Simulation summary

(111) B1 Ni1 Rh1 surface [C2/m], ISPIN = 1
functional: DFT (r2SCAN)
specific surface energy: 2.16 J m⁻²

Ag1 Nb3 O8 [Ibam]
functional: DFT (r2SCAN)
net magnetization: 0.00 Bohr magnetons per atom

Ba5 O1 S4 [R-3m]
functional: rev-vdW-DF2
calculated energy gap: 2.06 eV

CaPr2Sn2 [P4/mbm]
functional: DFT (r2SCAN)
heat of formation: -0.84 eV/atom